Computed values

Crystal & Space group & Theory & Remark & Energy of formation [eV/atom] \\
\hline
Ti$_3$Ir$_2$CuGaAl$_2$ & Amm2, No. 38 & HSE06 & doubtful: it includes the strain energy of another functional's geometry & -0.79 \\
Ta$_4$Nb$_3$VW$_4$Mo$_4$ & Amm2, No. 38 & PBEsol & - & -0.11 \\
Ir7NiGe4 & C2/m & HSE06 & doubtful: it includes the strain energy of another functional's geometry & -0.21 \\
FeTi$_2$Si$_2$ & C2/m, No. 12 & PET-OMat-S (machine-learned potential) & - & -0.72 \\
Pt5PdGe2Si & Amm2 & LDA & doubtful: it includes the strain energy of another functional's geometry & -0.52 \\
Mg$_2$RhAu & Fm$\bar{3}$m, No. 225 & r2SCAN+SOC & - & -0.57 \\
FeCd$_6$ & Cmcm, No. 63 & MACE-MPA-0 (machine-learned potential) & - & 0.13 \\
Ba$_3$EuH$_4$Cl$_4$ & I4mm, No. 107 & r2SCAN & - & -1.83 \\
Sr2Pd2Ag & P4/mbm & LDA & doubtful: it includes the strain energy of another functional's geometry & -0.41 \\
Sn$_2$HfF$_8$ & C2/m, No. 12 & r2SCAN+rVV10 & doubtful: it includes the strain energy of another functional's geometry & -3.18 \\
YLuCl$_2$Br$_4$ & C2, No. 5 & PET-MAD-S 1.6+D3(BJ) (machine-learned potential) & - & -2.44 \\
CsZnI$_3$ & C2/m, No. 12 & MS0 & doubtful: it includes the strain energy of another functional's geometry & -1.16 \\
Ga$_5$N$_3$SeS$_2$ & Pmm2, No. 25 & PBEsol & - & -0.52 \\
La$_3$Pd$_2$NiSn$_3$ & P$\bar{6}$2m, No. 189 & SevenNet-0 (machine-learned potential) & - & -0.89 \\
BaCu$_4$As$_2$ & R$\bar{3}$m, No. 166 & MS-PBEl & doubtful: it includes the strain energy of another functional's geometry & -0.36 \\
ZrTi$_2$Ni$_4$Si$_4$ & Immm, No. 71 & BEEF-vdW & doubtful: it includes the strain energy of another functional's geometry & -0.80 \\
Mg$_8$S$_3$O$_2$SeTe$_2$ & Pmm2, No. 25 & MACE-MPA-0 (machine-learned potential) & doubtful: it relaxed to a cell whose proportions differ from the given one's by over 8% & -1.41 \\
VMnGa & I4mm & PBEsol & - & -0.26 \\
Rb$_5$AuO$_2$Te & P4/mmm, No. 123 & PBEsol+D3(BJ) & - & -1.09 \\
Ta3Mo3C4N2 & P2 & PBEsol & - & -0.57 \\
RuPd2Ni3GeSi2 & Amm2 & OFR2 & - & -0.45 \\
ScGaNb$_2$O$_8$ & P$\bar{1}$, No. 2 & MACE-MPA-0 (machine-learned potential) & - & -2.80 \\
Ba$_5$Se$_2$S$_2$Te & Immm, No. 71 & r2SCAN & - & -2.32 \\
Ca4Au5In & P4/mmm & r2SCAN & - & -0.72 \\